Computed values

DFT (r2SCAN) gives TiSi2N4 [No. 194] a computed minimum direct band gap of 1.91 eV. DFT (r2SCAN) predicts that Cu2ScAlO4 (copper scandium aluminum oxide) [No. 12] has a computed minimum direct band gap of 2.54 eV.